DFT results

Formula & Symmetry & Case & Theory & Remark & Result & expt. \\
\hline
α-quartz SiO2 & P3221 & Se substituting for O, 1 in 18 & HSE06 & - & a-axis length 5.051 Å; unit-cell parameter c 5.560 Å; ⟨d⟩ from the doped site to its 2 NNs 2.237 Å; volumetric strain based on volume per atom 6.443 % & - \\
HfNb₂VN₄ & #156 & neutral Hf on the Nb site (site 1 of 2), 32-atom cell, chemical potentials of the pure elements & TM & doubtful: it includes the strain energy of another functional's geometry & formation enthalpy -0.98 eV & - \\
Cs₂MnBr₆ & #225 & (110) facet, 11.2 Å thin film & HISS & - & largest atomic spin magnetic moment 3.780 Bohr magnetons & - \\
Nb₅WC₃N₃ & #156 & neutral C vacancy (site 1 of 3), supercell size: 48 atoms & optB88-vdW & - & density of states within about 0.4 eV of the Fermi energy 0.350 states/eV per atom & - \\
PdSe₂ & #14 & Co substituting for Pd, on 1 of 12 sublattice sites & r2SCAN+rVV10 & doubtful: it includes the strain energy of another functional's geometry & substitutional energy 0.90 eV & - \\
CsNaZnS₂ & #15 & - & LDA & - & volume per atom 24.7 Å3/atom & - \\
Ba4SbTe2Br & I4/mmm & (100) surface, 6.9 Å film & rev-vdW-DF2 & doubtful: it includes the strain energy of another functional's geometry & surface energy σ 0.36 J/m^2 & - \\
Sb2Te5 & - & neutral Sb-on-Te antisite (4-fold site) in a sheet, 35-atom cell, Sb-rich & PET-OMat-S (machine-learned potential) & - & formation enthalpy 0.27 eV & - \\
D024 TiPt₃ & #194 & Hf substituting for Pt (site 1 of 2), on 1 of 24 sublattice sites & r2SCAN+SOC & - & density of states within about 0.4 eV of the Fermi energy 0.540 states/eV per atom & - \\
Y2RuNi3Ga4 & P-4m2 & neutral Ga vacancy (site 1 of 3), 30-atom cell & r2SCAN & - & density of states within about 0.4 eV of the Fermi energy 0.562 states/eV per atom & - \\
alpha-Mg₂C₃ & - & - & Hartree-Fock & - & computed bandgap energy 8.15 eV & - \\
HgZn2Te3 & I-4m2 & (100) surface, 4.4 Å film & MS1 & doubtful: it includes the strain energy of another functional's geometry & surface energy σ 0.17 J/m^2 & - \\
La₂ScPt₄Ga₃ & #115 & neutral Sc on the Pt site (site 2 of 3), 30-atom cell, chemical potentials of the pure elements & HSE06 & doubtful: it includes the strain energy of another functional's geometry & formation enthalpy 0.96 eV & - \\
Fe₂Si & #164 & - & rMGGAC & - & density of states within about 0.4 eV of the Fermi energy 0.701 states/eV per atom; spin polarisation of the electronic states near the Fermi level -31.09 %; largest atomic spin magnetic moment 2.726 Bohr magnetons & - \\
BaSrCuGe & - & (11-20) surface slab, ~9 Å thick, indexed on the ordered crystal's axes, outermost Ba replaced by La & LDA & - & total magnetic moment per atom 0.00 μB/atom & - \\
ordered Sr₀.₈Ca₀.₂O & #87 & (001) facet, 5.1 Å thin film & r2SCAN & - & electron affinity (EA) 0.93 eV & - \\
ordered CrIn₂Se₀.₅S₃.₅ & #8 & - & HSE06 & doubtful: it includes the strain energy of another functional's geometry & ΔHf -0.71 eV/atom & - \\
Mn₈N & - & (111) surface slab, approx. thickness 8 Å, Fe instead of the outermost Mn & PBEsol & doubtful & work function 5.25 eV & - \\
Tl2TiO3 & Pnma & - & r2SCAN & - & a-axis length 12.74 Å; lattice parameter b 3.834 Å; unit-cell parameter c 9.859 Å; mass density 6.959 g/cm3; mean distance to the closest neighbouring atom 2.061 Å; separation of the closest pair of atoms 1.804 Å & - \\
cubic perovskite SrFeO3 & Pm-3m & P substituting for O, 1 in 24 & BLYP & - & density of states within about 0.4 eV of the Fermi energy 0.344 states/eV per atom; total magnetization of the cell 28.59 Bohr magnetons; largest atomic spin magnetic moment 3.414 Bohr magnetons & - \\
Hf5ZrC3N3 & P3m1 & neutral Hf vacancy (site 1 of 5), 36-atom cell, from the pure elements & HSE06 & doubtful: it includes the strain energy of another functional's geometry & formation enthalpy 5.89 eV & - \\
RbAuSeS₂ & #15 & (010) facet, 12.4 Å thin film & LDA & - & ionization energy 4.49 eV & - \\
InBiO₂ & #166 & Pb substituting for In, on 1 of 7 sublattice sites & PBEsol & doubtful & substitutional energy 1.61 eV & - \\
TaRuCo₂ & #139 & - & r2SCAN+SOC & - & density of states within about 0.4 eV of the Fermi energy 0.925 states/eV per atom & - \\
epsilon-FeSi & #198 & Zn substituting for Fe, on 1 of 16 sublattice sites & r2SCAN & - & a-axis length 4.447 Å; ⟨d⟩ from the doped site to its 13 NNs 2.577 Å; volumetric strain based on volume per atom 3.028 % & - \\
HfNb2WC4 & Cm & - & rVV10 & - & density of states within about 0.4 eV of the Fermi energy 0.344 states/eV per atom & - \\
Sc₂ZrN₂ & #166 & (11-20) facet, 6.4 Å thin film & PBEsol & - & computed bandgap energy 0.00 eV & - \\
Sn2InSbTe5 & P21 & Cd substituting for Sb, 1 in 4 & MACE-MPA-0 (machine-learned potential) & doubtful: it includes the strain energy of another functional's geometry & substitutional energy -0.22 eV & - \\
ordered chalcopyrite ZnSnP₂ & - & - & DD-r2SCANH & - & computed widest DOS gap near the Fermi level EF 1.741 eV; computed HOMO-LUMO gap 1.741 eV & band gap 1.66 eV (298 K, direct) \\
ordered Cd₀.₂Hg₀.₄Zn₀.₄Se & #160 & (11-20) facet, 6.3 Å thin film & PBEsol & - & electron affinity (EA) 4.30 eV & - \\
DySBr & #59 & nanosheet, 2-layer slab & rVV10 & - & largest atomic spin magnetic moment 4.839 Bohr magnetons & - \\
VGe₂O₆ & #15 & (001) facet, 5.2 Å thin film & HSE12s & - & total magnetic moment per atom 0.11 μB/atom & - \\